Calculated properties

r2SCAN meta-GGA gives the (Fe_Ga + F_N) complex in wurtzite gallium nitride (charge +2, Cs symmetry, atom: the defect's F, with 1 Fe and 3 Ga as neighbours) a single-atom (Einstein) wavenumber (stiffest axis, with all other atoms held) of 281 cm-1, a single-atom (Einstein) wavenumber (middle axis, with all other atoms held) of 230 cm-1, a single-atom (Einstein) wavenumber (softest axis, with all other atoms held) of 221 cm-1 and a single-atom (Einstein) wavenumber (stiffest axis, with all other atoms held, 72-site cell, one k-point) of 278 cm-1.
ωB97M-V//ωB97X-D3(BJ) gives the reactant-side complex in the gas-phase protolytic ligand exchange NbF5 + CH3C(O)OH → Nb(CH3C(O)O)F4 + HF (singlet) (remark: not checked against measurements) an enthalpy at 298 K relative to the separated reactants of -109.0 kJ/mol.
HSE06-D3(BJ)//r2SCAN+rVV10 predicts that the reaction Sn(tfac)2* + 2 F* → Sn vacancy + SnF2(tfac)2(g) (tfac = trifluoroacetylacetonate) at a top Sn atom (originally bonded to 5 O and 1 F) on fluorinated rutile SnO2(110) surface with F coverage of 9.3 nm⁻² (1.29 nm² cell) (remark: not checked against measurements; a state may be metastable; sensitive to the slab's thickness) has a desorption energy of the etch product of 2.61 eV.
transition-state theory on r2SCAN+rVV10 gives a single Zn adatom at a close-packed step of W(110) (remark: this method missed its lab check on barriers; the slab's magnetism may be an artefact) a rate per path of hopping along the step's foot (25 °C) of 1e+06 s⁻¹, a rate per path of hopping along the step's foot (100 °C) of 2e+07 s⁻¹, a rate per path of hopping along the step's foot (250 °C) of 5.9e+08 s⁻¹ and a rate per path of hopping along the step's foot (400 °C) of 3.9e+09 s⁻¹.
r2SCAN meta-GGA predicts that an O atom (bonded to 2 In and 1 Ga; to 3 In and 1 Ga without the defect; 2.47 Å from the defect) at an O vacancy holding one H (charge -1; as H on metal; the missing O was bonded to 1 In and 2 Ga; nearest metals Ga at 1.6 Å, In at 1.7 Å, Ga at 2.1 Å, In at 3.5 Å and In at 3.6 Å) in amorphous In-Ga-Zn oxide (In:Ga:Zn = 4:1:1) (remark: such values missed their lab check; a learned potential made the glass; it may ionize in a larger cell; metals trap two of the electrons, and in HSE06 such forms are almost never as stable as charge +1) has a quadrupole coupling C_Q of ¹⁷O of 3.76 MHz and a field-gradient asymmetry η of 0.51.
RPBE//r2SCAN+rVV10 gives the ligand transfer F* + SiCl(CH3)3 → Cl* + SiF(CH3)3, which hands Cl to a top Hf atom (originally bonded to 6 F) on amorphous-phase HfF4 (1.39 nm² cell) (remark: not checked against measurements; one site of one small amorphous model) an adsorption energy before reaction (negative if bound) of 0.07 eV, a reaction energy (from the separated reactants to the separated products) of -0.01 eV, a reaction energy (from the separated reactants to the adsorbed products, before desorption) of 0.13 eV and a desorption energy of the gaseous product of -0.14 eV.
r2SCAN+rVV10 predicts that the etch step (*O)3Si(OH) + HF(g) + H2O(g) → (*O)3SiF + H2O(g) + H2O(g) (HF replacing OH, with H2O as the proton's relay) on α-quartz SiO2 (10-10) slab, vicinal silanol coverage 7.6 nm⁻² (1.31 nm² cell) (remark: the saddle may be that of another motion) has a zero-point correction to the activation barrier (from the adsorbed state) of 0.01 eV and a zero-point correction to the transition-state energy (relative to the separated reactants) of 0.20 eV.
HSE06 hybrid DFT gives the (V_O + Y_Hf) complex in hafnon (hafnium silicate) (charge 0, spin 1/2, about Cs symmetry, nucleus: O with 1 Si at 1.62 Å and 2 Hf at 2.22 to 2.24 Å, 1.62 Å from the atom with the most spin) (remark: this charge is never the stable one) a principal ¹⁷O hyperfine value (smallest in size) of -42.4 MHz, a principal ¹⁷O hyperfine value (middle in size) of -43.8 MHz, a principal ¹⁷O hyperfine value (largest in size) of -85.4 MHz and a core-polarization part of the isotropic ¹⁷O hyperfine coupling of 10.3 MHz.